Sn2SiSe6 (R-3); r2SCAN+rVV10 (remark: doubtful: it includes the strain energy of another functional's geometry); ΔE$_{f}$ -0.41 eV/atom
tetragonal strontium dicarbide, +1.2% biaxial strain parallel to (110); PBEsol; lowest zone-centre optic mode frequency (negative when imaginary) 183.0 cm^-1
ordered AlP$_{0.75}$As$_{0.25}$ (#115), -1% biaxial strain parallel to (001); GFN1-xTB (tight binding) (remark: without LO-TO splitting); highest Γ-point phonon frequency 428 cm^-1
NaLiSe (sodium lithium selenide) (#216); LDA; directionally averaged hole effective mass (harmonic mean) 0.662 m0
AlPdBaSi2 (I4mm); HSE06; bulk modulus 76 GPa
intermetallic HfTiAuCu (#99); mBEEF; theoretical energy band gap 0.00 eV
SrAg$_{2}$SnGe (strontium silver tin germanide) (#44); optB88-vdW; near-Fermi-level density of states (DOS, window half-width ≈ 0.2 eV) 0.281 states/eV per atom
Sr$_{2}$LaNbO$_{6}$ (strontium lanthanum niobium oxide) (#87); r2SCAN+D3(BJ); E − E(R$\bar{3}$) 26.23 meV/atom
ordered Cs$_{0.25}$Rb$_{0.25}$K$_{0.5}$I (#10), 1 GPa; PBEsol (remark: without LO-TO splitting); highest Γ-point phonon frequency 128 cm^-1
3R-MoSe2 (R3m), -1% uniaxial strain along [11-20]; LDA; strain energy per atom 1.108 meV/atom; uniaxial tensile stress (negative in compression) -1.829 GPa
InGaB$_{3}$N$_{5}$ (#8); LDA; theoretical smallest valence-to-conduction band gap at the same k-point 2.264 eV
Na$_{3}$InP$_{2}$O$_{8}$ (#12); r2SCAN+D3(BJ)-ATM; average electron effective mass 0.52 m0